Calculations on C1 Ge4 Sn3 (P3m1) with MACE-MPA-0 (machine-learned potential) yield a volume per atom of 24 Å^3/atom.
Calculations on Ga2 N1 P1 (Pmc21) with r2SCAN+D3(BJ)-ATM yield a volume per atom of 15 Å^3/atom.
With MACE-MPA-0 (machine-learned potential), we obtain for ordered Hf1.5Zr0.5O (Imma) a volume per atom of 16 Å^3/atom.
With PET-OMAD-S (machine-learned potential), we obtain for ordered Cu2SiTe2.5Se0.5 (P1) a volume per atom of 25 Å^3/atom.